Simulation summary

single Ca atom on unsupported 1H-phase MoSe$_{2}$ monolayer with one substitutional O at an upper-face Se site; r²SCAN+rVV10 (remark: not checked against measurements; assumes that the spin changes freely); activation energy for passing through the sheet from above, starting from the landing site 4.17 eV; bottom-to-top penetration barrier (E$_{b}$) from the as-landed adsorbed state 3.16 eV; through-sheet diffusion barrier from the deepest site 4.25 eV
one N atom on free-standing monolayer h-BN with a single B vacancy whose 3 rim atoms are replaced by O; r²SCAN+rVV10 (remark: r2SCAN+rVV10 missed the one such barrier measured; a trap on the path costs more to leave; the highest hop lies on one face, not in the crossing; the atom probably desorbs more easily than it passes; the top is a crossing of two spin states, not a saddle; changing places with one of the sheet's atoms may be far easier); penetration barrier through the sheet from the landing site 0.97 eV
single Au atom on freestanding pristine monolayer 1T-PtSe$_{2}$; HSE06+rVV10 on r²SCAN+rVV10 geometries (remark: not checked against measurements; may not be converged); penetration barrier through the sheet from the landing site 2.20 eV
one Zr atom on a substrate-free 1T-ZrS$_{2}$ single layer with an isolated S vacancy in the upper atomic plane of S; r²SCAN+rVV10 (remark: not checked against measurements; a trap on the path costs more to leave); activation energy for passing through the sheet from above, starting from the landing site 1.32 eV; bottom-to-top penetration barrier (E$_{b}$) from the as-landed adsorbed state 2.04 eV